Computed values

| formula | symmetry | case | method | remark | result | measured |
|---|---|---|---|---|---|---|
| CdBr2 | - | 2D form | PBEsol | - | hole mass (harmonic mean over directions) 0.802 m_e | - |
| monoclinic K3AsP2 | C2/c, No. 15 | -0.8% uniaxial deformation along [100] | optPBE-vdW | doubtful | hole mass (harmonic mean over directions) 2.441 m_e | - |
| Mg3CrO6 | R3 | - | TASK | - | hole mass (harmonic mean over directions) 1.790 m_e | - |
| orthorhombic Li2HgGeS2Se2 | Fmm2, No. 42 | biaxially strained by +1% in the (001) plane | GLLB-SC | doubtful | hole mass (harmonic mean over directions) 0.649 m_e | - |
| trigonal MgIn2SnO6 | P-3m1, No. 164 | - | r²SCAN+D3(BJ) | - | hole mass (harmonic mean over directions) 0.877 m_e; median energy of the optical transitions 6.912 eV | - |
| trigonal Se | - | +4.5% [11-20]/[0001] shear strain | SCAN+rVV10 | doubtful: it relaxed to a cell whose proportions differ from the given one's by over 8% | hole mass (harmonic mean over directions) 0.321 m_e; median energy of the optical transitions 3.400 eV; energy relative to the unstrained cell 3.872 meV/atom; shear stress 1.004 GPa | unstrained Se (trigonal, P3121): hole mass = 1.4 m_e (density-of-states) |
| triclinic C5H13N3O3 | P-1, No. 2 | biaxially strained by -1% in the (001) plane | rev-vdW-DF2 | doubtful | hole mass (harmonic mean over directions) 8.854 m_e | - |
| triclinic C8H7BrO2 | P-1, No. 2 | biaxially strained by +2% in the (001) plane | r²SCAN+D3(BJ) | doubtful | hole mass (harmonic mean over directions) 3.901 m_e | - |
| orthorhombic MgGeO3 | Pbca, No. 61 | biaxially strained by -2.25% in the (001) plane | MVS | doubtful | hole mass (harmonic mean over directions) 6.005 m_e | - |
| scheelite LuNbO4 | I41/a | +2.4% biaxial strain in the (001) plane | HSE06 | doubtful | hole mass (harmonic mean over directions) 2.088 m_e | - |
| orthorhombic ordered Al0.625Ga0.375N | C222, No. 21 | -1.5% uniaxial deformation along [100] | mBJ | doubtful | hole mass (harmonic mean over directions) 0.609 m_e | - |
| orthorhombic PbCa3S4 | Cmmm, No. 65 | - | PBEsol | - | hole mass (harmonic mean over directions) 0.646 m_e | - |
| monoclinic Cd3Mg2Se3TeS | Cm, No. 8 | - | PBEsol | - | hole mass (harmonic mean over directions) 0.486 m_e | - |
| orthorhombic CO2 | Pbcn, No. 60 | - | r²SCAN+rVV10 | doubtful | hole mass (harmonic mean over directions) 3.017 m_e | - |
| monoclinic ordered HfSe2.5S0.5 | Pm, No. 6 | - | r²SCAN+D3(BJ) | - | hole mass (harmonic mean over directions) 0.535 m_e | - |
| triclinic BaAg2GeSSe3 | P1, No. 1 | - | LAK | - | hole mass (harmonic mean over directions) 0.448 m_e | - |
| monoclinic ordered Sc0.5In0.5N | Cm, No. 8 | - | PBEsol | doubtful | hole mass (harmonic mean over directions) 0.501 m_e | - |
| monoclinic Y2ScBiS6 | C2/m, No. 12 | - | PBEsol | doubtful | hole mass (harmonic mean over directions) 1.552 m_e | - |
| rhombohedral Pb2Be2S3Se | R3m, No. 160 | - | r2SCAN | - | hole mass (harmonic mean over directions) 0.411 m_e | - |
| C20H17ClN2O4 | P1 | at 8 GPa | rVV10 | doubtful | hole mass (harmonic mean over directions) 2.109 m_e | - |
| monoclinic SnZrSSe3 | P2_1/m, No. 11 | - | MVS | - | hole mass (harmonic mean over directions) 0.821 m_e | - |
| KAg3ZrSe2S2 | Cmm2 | +3% biaxial strain in the (001) plane | GLLB-SC | - | hole mass (harmonic mean over directions) 0.973 m_e | - |
| orthorhombic CsMg2Cd2As3 | Pmmm, No. 47 | - | TASK | - | hole mass (harmonic mean over directions) 0.530 m_e | - |
| orthorhombic PbMg2ZnTe4 | Pmm2, No. 25 | - | MS1 | doubtful | hole mass (harmonic mean over directions) 0.514 m_e | - |
| tetragonal CaTiO3 perovskite | - | -2.25% uniaxial deformation along [001] | r2SCAN | - | hole mass (harmonic mean over directions) 1.890 m_e; energy relative to the unstrained cell 6.268 meV/atom; uniaxial stress, positive in tension -7.948 GPa | - |
| triclinic C10H8Cl2F2N2Pt | P-1, No. 2 | 1 GPa | HSE06+D3(BJ) | doubtful | hole mass (harmonic mean over directions) 6.995 m_e | - |
| cubic KCaHgSb | P-43m, No. 215 | at the lattice parameters of KBaHgSb | LDA | doubtful | hole mass (harmonic mean over directions) 0.370 m_e | - |
| rhombohedral Sc2Te3 | R-3c, No. 167 | - | r2SCAN | - | hole mass (harmonic mean over directions) 0.189 m_e | - |
| TlSeS | P21/c | - | r²SCAN+D3(BJ) | - | hole mass (harmonic mean over directions) 0.478 m_e | - |
| Mg3Hg2Se5 | I-4m2 | +0.75% biaxial strain in the (001) plane | r2SCAN | - | hole mass (harmonic mean over directions) 0.403 m_e; energy relative to the unstrained cell 0.390 meV/atom; mean in-plane stress, positive in tension 0.311 GPa | - |
| PbGe2Cl6 | C2/m | -3% uniaxial strain along [100], other dimensions held | r2SCAN | - | hole mass (harmonic mean over directions) 2.045 m_e | - |
| HgTl2PbBr4 | C2/m | -1.5% biaxial strain in the (100) plane, other dimensions held | r2SCAN | - | hole mass (harmonic mean over directions) 0.493 m_e; energy relative to the unstrained cell 2.428 meV/atom; mean in-plane stress, positive in tension -0.737 GPa | - |